Computed values

Pd5Ag3 in No. 12, C2/m-ordered, unlike-pair fraction 54% | DFT-HSE06 (remark: doubtful: it includes the strain energy of another functional's geometry) | relative energy vs. Imm2 ordering 0.166 meV atom⁻¹
CB4Cl6O in R3m, at 0.5 GPa | r²SCAN+D3(BJ) | computed electronic band gap 4.45 eV